DFT results

With r²SCAN+rVV10, we obtain for wurtzite AlN co-doped with Zn (4.17% of cation sites) and Sn (4.17% of cation sites) (zero external stress, random alloy modelled by one Al$_{44}$Zn$_2$Sn$_2$N$_{48}$ SQS, no domain walls) (remark: not checked against measurements) a stiffness tensor element c$_{11}$ of 391 GPa, a stiffness tensor element c$_{12}$ of 138 GPa, a stiffness tensor element c$_{13}$ of 107 GPa, a stiffness tensor element c$_{33}$ of 374 GPa and a stiffness tensor element c$_{44}$ of 115 GPa.

With r²SCAN+rVV10, we obtain for the reaction O-H* + HfCpCl3 → O-Hf(C5H5)Cl2* + HCl (HfCpCl3 = trichloro(cyclopentadienyl)hafnium) on amorphous TiO2 with 4.1 OH per nm² (1.46 nm² cell) (remark: one patch of a glass that a learned potential made) a Bader net atomic charge of the reacting H at the saddle point of 0.47 e, a Bader net atomic charge of the reacting Hf at the saddle point of 2.44 e and a Bader net atomic charge of the reacting Cl at the saddle point of -0.52 e.

With r2SCAN, we obtain for an In atom (bonded to 6 O at 2.15 to 2.34 Å) in a-InGaZnO$_4$ (cooling rate 3 K/ps) (quenched sample no. 4, free of defects) (remark: such values missed their lab check, which had only other elements; a learned potential made the glass; the sign means little, as η is near 1) a C_Q(¹¹⁵In) of 110 MHz and an electric-field-gradient (EFG) asymmetry η of 0.93.

With ωB97M-V//r²SCAN+rVV10, we obtain for the etch step (*Si)2(*SiF)GeF + HF(g) → (*Si)(*SiF)GeF2 + *SiH (HF breaking the Ge-Si back bond; Ge in place of the reacting Si atom) on Si(100)-(2×1) slab fully F-capped at the dimers, one F per dimer atom (surface area of 1.18 nm² per cell) (remark: not checked against measurements) an adsorption energy of the unreacted molecule (negative = exothermic) of -0.56 eV and a reaction energy ΔE$_r$ from the isolated reactants to the product of 0.04 eV.

With r2SCAN, we obtain for migration of the nitrogen interstitial in Cu (space group Fm$\bar{3}$m) (at the highest-energy saddle point for 3D diffusion, N coordinated by 4 Cu) a minimum N-Cu distance of 1.81 Å, a N offset from the nearest ideal Cu position of 1.52 Å and a nitrogen hopping distance of 1.53 Å.

With r²SCAN+rVV10, we obtain for a loss peak (mostly the O-H stretch of OH bonded to Si) in the infrared difference spectrum (after less before, reacting groups only, field normal to the surface, 20 cm-1 line width) of the step O-H* + Mo(NtBu)2(NMe2)2 → O-Mo(NtBu)2(NMe2)* + HNMe2 on (101) surface of α-cristobalite SiO$_2$ with 4.9 Q³ silanols/nm² (in-plane cell area of 1.6 nm²) (remark: not checked against measurements; the product may have lower forms) a magnitude of the negative IR difference peak per cell, as the intensity of one line of equal height of 2.4 km/mol.

With HSE06 on r²SCAN+rVV10 geometries, we obtain for polar orthorhombic Hf$_{0.5}$Zr$_{0.5}$O$_2$ (space group Pca2_1) with 6.25% of the cations replaced by Al and 6.25% by Ta ((001) film, ε$_{xx}$ = ε$_{yy}$ = -2%, single SQS cell (Hf$_{14}$Zr$_{14}$Al$_2$Ta$_2$O$_{64}$)) (remark: not checked against measurements) a calculated band gap E$_g$ (counting any defect levels) of 5.30 eV.

With r2SCAN, we obtain for CsCl-type AlPd (r2SCAN-relaxed structure) a ballistic-limit conductance per cross-sectional area, current crossing the (001) plane of 0.905 ×10¹⁵ S/m², a ballistic-limit conductance per cross-sectional area, current crossing the (110) plane of 0.921 ×10¹⁵ S/m² and a ballistic-limit conductance per cross-sectional area, current crossing the (111) plane of 0.955 ×10¹⁵ S/m².

With PBE0-D3(BJ)//ωB97X-D3(BJ), we obtain for gaseous Ni(CO)3(CNMe) (name: tricarbonyl(methyl isocyanide)nickel) (remark: not checked against measurements; the double hybrid and the other functionals disagree; the ion is at best metastable; a dipole-bound anion wouldn't show in this basis) an EA_adiab of 0.10 eV.

With LAK on r²SCAN geometries, we obtain for an In atom (bonded to 6 O; to 5 O without the defect; 2.61 Å from the defect) at interstitial H (charge +1; as a hydroxyl; nearest metals In at 2.6 Å, In at 2.8 Å, In at 2.9 Å, In at 3.2 Å and In at 3.3 Å) in In$_2$O$_3$ (amorphous) (remark: such values missed their lab check, which had only other elements; a learned potential made the glass; the sign means little, as η is near 1) a C_Q(¹¹⁵In) of 225 MHz.

Calculations on the gas-phase reaction [AlH2Br]2 → 2 AlH2Br with r²SCAN-D4//PBE0-D3(BJ) (remark: not checked against measurements) yield a heat of dissociation at 298 K of 131.6 kJ mol⁻¹.

Calculations on a surface Al atom (bonded to 6 Ni and 4 Al, and to Cl of the adsorbate; 0.1 Å above the adsorbate-free surface's top heavy atom; one of 4 alike) beside intact adsorbed TaCl5 on bare NiAl (110) substrate (1.08 nm⁻² coverage) with PBEsol ΔSCF on r²SCAN+rVV10 geometries (remark: its lab check passed, but had no case like this) yield a ΔBE(Al 2p3/2) vs. the substrate peak of 0.41 eV.

Calculations on H trapped at a vacancy of C in Ti2CN (space group I41/amd) (H next to 6 Ti, one N atom moved from its own site to a site of C) with r²SCAN+rVV10 on rescaled r²SCAN geometries (remark: not checked against measurements; the lone vacancy reconstructs, with one N atom moved from its own site to a site of C) yield an interstitial H–vacancy binding energy without zero-point correction (positive = attractive) of 2.20 eV and a H–vacancy binding energy (relative to interstitial H, positive for attraction, with r2SCAN ZPE correction) of 2.36 eV.

Calculations on the reaction Si(OH)$_2$F-OSiH$_3$ + HF + H$_3$PO$_4$ (aq, Si-O cleavage, SiO$_2$ cluster model) (reactants plus 3 explicit H2O, preformed etchant complex conc. 1 M, associative mechanism) with r²SCAN-D4/SMD//B3LYP-D4 (remark: this method missed its lab check; in ωB97M-V/SMD it lies below a neighboring minimum, so is no barrier from that side) yield a free energy of the third transition state (Si-O bond breaking) with respect to the isolated reactants at 25 °C of 24.3 kJ mol⁻¹.

With r²SCAN+rVV10, we obtain for a freestanding (101)-oriented tetragonal ZrO$_2$ (P42/nmc) thin film with a thickness of 10 cation layers (orientation given in the axes of a 3.6 × 3.6 × 5.2 Å cell, both faces clean) (remark: not checked against measurements) a mean interplanar spacing of cation planes 1 and 2 over both film surfaces, indexed from each surface inwards of 2.907 Å, a mean interplanar spacing of cation planes 2 and 3 over both film surfaces, indexed from each surface inwards of 2.953 Å, a mean interplanar spacing of cation planes 3 and 4 over both film surfaces, indexed from each surface inwards of 2.957 Å, a mean interplanar spacing of cation planes 4 and 5 over both film surfaces, indexed from each surface inwards of 2.962 Å and a mean interplanar spacing of cation planes 5 and 6 over both film surfaces, indexed from each surface inwards of 2.964 Å.

Calculations on *SiCl$_3$CH$_3$ decomposition to *CH$_3$ + *SiCl$_3$ over the Si-terminated (021) facet of ZrSi$_2$ (lattice constants c < a < b) with harmonic transition-state theory on RPBE//rev-vdW-DF2 (remark: the reactant is unbound in this method, so this means little) yield a log₁₀ of the forward rate constant k$_f$ (s⁻¹) at 200 °C of -10.8, a log₁₀ of the forward rate constant k$_f$ (s⁻¹) at 300 °C of -6.8 and a log₁₀ of the forward rate constant k$_f$ (s⁻¹) at 400 °C of -4.0.